{"compound": "Zn3Ba3As2TeO14", "space_group": "P321", "method": "MACE-MPA-0 (machine-learned potential)", "shear modulus (Hill average) [GPa]": 29.54, "Young's modulus (Hill average) [GPa]": 78.10, "elastic constant C11 [GPa]": 96.52, "elastic constant C12 [GPa]": 50.20, "elastic constant C13 [GPa]": 58.45, "elastic constant C33 [GPa]": 149.3}
{"compound": "GeBiSbTe4", "space_group": "P2/m", "method": "SevenNet-0 (machine-learned potential)", "remark": "doubtful: it includes the strain energy of another functional's geometry", "energy of formation [eV/atom]": -0.2}
{"compound": "CuAl", "space_group": "P4/mmm", "system": "under +1.5% of biaxial strain in the (001) plane", "method": "DFT (PBEsol)", "density of states within about 0.4 eV of the Fermi level [states/eV per atom]": 0.304}
{"compound": "hexagonal zinc(II) sulfide (10-10) surface", "system": "13.1 Å film", "method": "DFT (PBEsol)", "mean distance to the nearest neighbour [Å]": 2.278, "distance between the film's outermost nuclei [Å]": 11.27, "shortest distance between two atoms [Å]": 2.198}